| crystal | system | theory | average lateral strain [%] |
|---|---|---|---|
| quartz-type germanium dioxide | +1.5% axial strain in the [11-20] direction | DFT (PBE) | -0.327 |